Simulation summary

- FeIr3 [Pm-3m], on the lattice of UIr3: LDA net magnetization 0.85 Bohr magnetons per atom
- NiPd$_3$Mn$_2$ [C2/m], -0.8% uniaxial strain along [010]: r2SCAN volume 14.2 Å³ per atom
- C$_{20}$H$_8$N$_2$S$_4$ [P2$_1$], at 4.5 GPa: r2SCAN+D3(BJ) directional harmonic mean hole mass ⟨1/m$_h$*⟩⁻¹ 1.355 m0
- BiSeBr [P6$_3$mc]: rev-vdW-DF2 arithmetic mean of the Voigt and Reuss shear moduli 12.24 GPa, aggregate Young's modulus Y (VRH) 31.05 GPa, c$_{11}$ 52.29 GPa, c$_{12}$ 19.92 GPa, c$_{13}$ 12.01 GPa